DFT results

formula & system & theory & remark & thermochemical threshold energy at 0 K [eV] \\
\hline
gas-phase dissociative ionization e⁻ + ScCl2(OEt) → ScCl2⁺ + OEt + 2 e⁻ & - & PBE0-D3(BJ)//ωB97X-D3(BJ) & not checked against measurements; a structure keeps a stray imaginary mode & 11.98 \\
SnF(NH2)⁺ + NH2⁻ channel in the electron-impact ion-pair dissociation of gas-phase SnF(NH2)2 & - & B2GP-PLYP-D3(BJ)//ωB97X-D3(BJ) & not checked against measurements & 9.45 \\
gas-phase dissociative electron attachment e⁻ + HfCpF → HfCp + F⁻ & - & r2SCAN-D4//ωB97X-D3(BJ) & not checked against measurements & 3.74 \\
gas-phase dissociative electron attachment e⁻ + α-terpinene → C10H15 (SMILES C[C](C)C1=CC=C(C)CC1) + H⁻ & parent molecule: 1-isopropyl-4-methyl-1,3-cyclohexadiene & B2GP-PLYP-D3(BJ)//ωB97X-D3(BJ) & not checked against measurements; spin-contaminated & 2.79 \\
gas-phase ion-pair dissociation e⁻ + GeCl(NH2) → Ge(NH2)⁺ + Cl⁻ + e⁻ & - & PBE0-D3(BJ)//ωB97X-D3(BJ) & not checked against measurements & 7.54 \\
gas-phase ion-pair formation e⁻ + SiH2=NH → SiH2⁺ + NH⁻ + e⁻ & parent molecule: silanimine & ωB97M-V//ωB97X-D3(BJ) & not checked against measurements & 13.31 \\
the gas-phase dissociative electron attachment e⁻ + TaF4(NHMe) → TaF4 + NHMe⁻ & - & r2SCAN-D4//ωB97X-D3(BJ) & not checked against measurements & 3.64 \\
gas-phase electron-impact dissociative ionization SiCl2(SH) + e⁻ → SH⁺ + SiCl2 + 2e⁻ & - & B2GP-PLYP-D3(BJ)//ωB97X-D3(BJ) & not checked against measurements & 12.32 \\
the gas-phase dissociative electron attachment e⁻ + GaMe2(OMe) → GaMe2 + OCH3⁻ & - & PBE0-D3(BJ)//ωB97X-D3(BJ) & not checked against measurements & 2.48 \\
gas-phase dipolar dissociation e⁻ + FeF2(CO)3 → FeF2(CO)2⁻ + CO⁺ + e⁻ & - & B2GP-PLYP-D3(BJ)//ωB97X-D3(BJ) & not checked against measurements; a ground state's spin is unsure & 12.67 \\
the gas-phase ion-pair formation e⁻ + C2HF5 → CHF2CF2⁺ + F⁻ + e⁻ & parent molecule: pentafluoroethane & CCSD(T)//ωB97X-D3(BJ) & not checked against measurements & 10.95 \\
gas-phase ion-pair dissociation e⁻ + WCl5 → WCl4⁺ + Cl⁻ + e⁻ & - & r2SCAN-D4//ωB97X-D3(BJ) & not checked against measurements & 7.31 \\